DFT results

## rhombohedral Ca3SiO5, conduction-band electrons
r2SCAN + SOC results
600 K Seebeck coefficient when doped to 1e+18 carriers per cubic centimeter: -502 uV/K
600 K Seebeck coefficient when doped to 1e+19 carriers per cubic centimeter: -306 uV/K
600 K Seebeck coefficient when doped to 1e+20 carriers per cubic centimeter: -131 uV/K

## ordered Ba0.5Sr0.5Te (R-3m, no. 166)
r2SCAN + SOC results
carrier concentration n = p in the undoped material at 900 K: 1.7e+15 cm^-3

## Ba2Pd(PO4)2 (C2/m, no. 12), at 300 K
r²SCAN results
frequency below which phonons contribute 50% of κL: 47 cm^-1
frequency below which phonons contribute 90% of κL: 144 cm^-1

## Ca2N2F (C2/c, no. 15), at 600 K
r²SCAN results
remark: metallic, and in good metals electrons carry most of the heat; the lattice part leaves out scattering by electrons, so may be too high
lattice thermal conductivity along the a axis within a single 100 nm grain: 2.6 W m-1 K-1
lattice thermal conductivity along the b axis within a single 100 nm grain: 3.0 W m-1 K-1
single-grain lattice thermal conductivity κl (c axis, 100 nm grain): 3.9 W m-1 K-1